Simulation summary

| formula | space group | method | remark | enthalpy of mixing ΔH_mix from the R-3m end members InSb2Te4 and InSb2Se4 [meV atom⁻¹] |
|---|---|---|---|---|
| monoclinic ordered InSb2Te0.5Se3.5 | Pm, No. 6 | PET-MAD-S 1.6 (machine-learned potential) | doubtful: it includes the strain energy of another functional's geometry | -7.485 |